Calculated properties

compound	symmetry	system	theory	result
Mg2TaN3	Cmc2_1, No. 36	partner: Ag(001), face: (0 1 0)	DFT (r2SCAN)	work of adhesion to Ag(001) by r2SCAN 1.25 J/m²; wetting ratio with Ag(001) by r2SCAN 0.63; energy of the interface with Ag(001) by r2SCAN 1.60 J/m²
cubic ScF3	-	-	DFT (r2SCAN)	work of adhesion to Ag(001) by r2SCAN 0.12 J/m²; energy of the interface with Ag(001) by r2SCAN 1.54 J/m²; wetting ratio with Ag(001) by r2SCAN 0.06
Ti3GeO8	C222, No. 21	-	DFT (r2SCAN)	work of adhesion to Ag(001) by r2SCAN 0.32 J/m²
Sc6SeO12	R-3, No. 148	-	DFT (r2SCAN)	work of adhesion to Ag(001) by r2SCAN 0.84 J/m²; energy of the interface with Ag(001) by r2SCAN 1.13 J/m²; wetting ratio with Ag(001) by r2SCAN 0.42
La2SnSe	R-3m, No. 166	partner: Ag(001)	DFT (r2SCAN)	work of adhesion to Ag(001) by r2SCAN 1.09 J/m²; wetting ratio with Ag(001) by r2SCAN 0.55; energy of the interface with Ag(001) by r2SCAN 0.48 J/m²
Hf3GeO8	I-42m, No. 121	-	DFT (r2SCAN)	work of adhesion to Ag(001) by r2SCAN 0.30 J/m²
α-ZnMoO4	-	partner: Ag(001), face: (0 0 1)	DFT (r2SCAN)	work of adhesion to Ag(001) by r2SCAN 0.41 J/m²; wetting ratio with Ag(001) by r2SCAN 0.21; energy of the interface with Ag(001) by r2SCAN 0.96 J/m²
La3InTe2	Immm	-	DFT (r2SCAN)	work of adhesion to Ag(001) by r2SCAN 1.04 J/m²; energy of the interface with Ag(001) by r2SCAN 0.51 J/m²; wetting ratio with Ag(001) by r2SCAN 0.52